Simulation summary

NaF in F-43m
functional: DFT-HSE06
calculated minimum vertical gap between the valence and conduction bands: 7.66 eV
lab value: NaF (Fm-3m): band gap = 11.5 eV